BaMg$_3$SnN$_4$ (Cm, No. 8) by DFT (r2SCAN) -> static dielectric constant 17
ZrIBr$_2$ (Ama2, No. 40) by rVV10 -> B$_0$ 18 GPa
InGa$_5$B$_2$Sb$_8$ (R3m, No. 160), -3% strain applied along the [11$\bar{2}$0] axis by hybrid DFT (HSE06) -> volume 26 Å³/atom
Ti$_2$Pt$_2$GeSi (R3m, No. 160) by PET-OMat-S (machine-learned potential) -> min. optical phonon freq. at Γ (imag. as negative) 81.30 1/cm
PbRuTeO$_6$ (P312, No. 149), -1% biaxial strain parallel to (0001) by DFT (PBEsol) -> largest local magnetic moment (spin contribution) 1.175 μ_B, ΔE vs. the undeformed cell 2.346 meV/atom, direction-averaged in-plane stress σ$_{ip}$ (positive for tension) -2.656 GPa
Mn2Fe4Al3Sn3 (Imm2) by hybrid DFT (HSE06) -> volume 18 Å³/atom
Ba$_3$La$_3$AlGa$_2$Si$_3$ (C2, No. 5) by PET-OMat-S (machine-learned potential) -> B$_0$ 31 GPa
AuAsTe$_4$ (C2/m, No. 12), +1.5% strain along the [100] axis, no transverse cell relaxation by DFT (PBEsol) -> N(E) within ~0.2 eV of E$_F$ 0.506 states/eV per atom, ΔE vs. the undeformed cell 1.667 meV/atom, uniaxial stress σ (positive in tension) 1.354 GPa
Cs3K3Br2ClI3 (Cm) by r2SCAN+D4 -> theoretical bandgap 4.4 eV
Co2AlGe (P4/mmm) by DFT (r2SCAN) -> volumetric mass density 7.824 g cm⁻³, avg. NN distance r$_{NN}$ 2.466 Å, lattice parameter along the a axis 4.005 Å, cell parameter along the c axis 2.878 Å, average nearest-neighbor distance at the 8-coordinate Ge site 2.466 Å
TiRh$_5$ (Cmmm, No. 65), +2% strain applied along the [001] axis by optB88-vdW -> N(E) within ~0.2 eV of E$_F$ 1.139 states/eV per atom, ΔE vs. the undeformed cell 4.066 meV/atom, uniaxial stress σ (positive in tension) 4.689 GPa
In$_3$AlP$_3$Sb (Pmm2, No. 25), +3% biaxial strain parallel to (100) by hybrid DFT (HSE06) -> volume 28 Å³/atom
NbRhPtZn (F222, No. 22) by DFT (r2SCAN) -> volume 15 Å³/atom
W$_6$PtGa (Pm$\bar{3}$, No. 200) by DFT (r2SCAN) -> λ 0.319, electron mean free path at 300 K 5.927 nm
Ti$_3$TaN (Pm$\bar{3}$m, No. 221), at the lattice parameters of Hf$_3$TaN by DFT (r2SCAN) -> avg. NN distance r$_{NN}$ 2.399 Å, average nearest-neighbor distance at the 2-coordinate Ti site 2.216 Å
Cu$_4$SnPbS$_6$ (Cm, No. 8) by PET-OMat-S (machine-learned potential) (remark: without LO-TO splitting) -> highest optical phonon frequency at Γ 307 1/cm
MgAg$_2$GeS$_4$ (I$\bar{4}$2m, No. 121) by vdW-DF3-opt1 -> theoretical lowest direct band-gap energy E$_{dir}$ 0.717 eV
Mg$_3$BN$_3$ (P4/mmm, No. 123) by hybrid DFT (HSE06) -> theoretical bandgap 1.4 eV
NbTi$_5$C$_3$N$_3$ (P4mm, No. 99) by DFT (LDA) -> N(E) within ~0.4 eV of E$_F$ 0.325 states/eV per atom
SrGaSn3 (I4mm) by PET-OMAD-S (machine-learned potential) (remark: doubtful: this method may have relaxed the cell to another structure than the given one) -> heat of formation -0.3 eV atom⁻¹
MgCu$_2$GeTe$_2$Se$_2$ (Fmm2, No. 42) by DFT (r2SCAN) -> average distance from Te to its 4 nearest neighbors 2.626 Å
TaNb$_6$Ag (Pm$\bar{3}$, No. 200) by BLYP (remark: doubtful: the average over energy may be far from the value at the Fermi level itself, and can even change the other way) -> N(E) within ~0.2 eV of E$_F$ 1.490 states/eV per atom
Mo$_2$STe$_3$ (P$\bar{3}$m1, No. 164), -3% biaxial strain parallel to (0001) by BEEF-vdW -> volume 24 Å³/atom
L12 TiCo$_3$, under biaxial strain of +1.5% in the (001) plane, other dimensions fixed by DFT (r2SCAN) (remark: doubtful; without LO-TO splitting) -> highest optical phonon frequency at Γ 286 1/cm